Computed values

InGaZnO4 (amorphous), O atom (bonded to 2 In and 1 Ga; to 2 In, 1 Ga and 1 Zn without the defect; 2.63 Å from the defect) at an O vacancy (charge 0; the missing O was bonded to 2 Ga and 1 Zn; nearest metals In at 2.1 Å, Zn at 2.1 Å, Ga at 2.2 Å, Ga at 2.9 Å and In at 3.2 Å)
functional: LAK on r2SCAN geometries
remark: such values missed their lab check; a learned potential made the glass
quadrupole coupling C_Q of ¹⁷O: 3.81 MHz